First-principles data

We ran HSE06 on the Va_{Zn}–N_{O} center in ZnO (charge 0, spin 1/2, about C1 symmetry, nucleus: Zn with 3 O at 1.96 to 1.99 Å and 1 N at 1.99 Å, 1.99 Å from the atom with the most spin) (remark: this charge is never the stable one; the sign means little, as η is near 1) and found that its zinc-67 nuclear quadrupole coupling constant (NQCC) is 17.3 MHz and its EFG asymmetry parameter η is 0.96.